Computed values

Ti3Fe3AsP2 (P-62m) by r2SCAN → calculated band gap Eg 0.00 eV
NiAs-type NiPo(10-10) surface, film thickness 7.2 Å by HSE06 → calculated band gap Eg 0.00 eV
ZnWO₄(001) surface (P2₁/c, monoclinic), film thickness 10.3 Å by r2SCAN → calculated band gap Eg 2.67 eV
Mg2RhAu (Fm-3m), (110) surface, 6.7 Å film by HSE06 → calculated band gap Eg 0.00 eV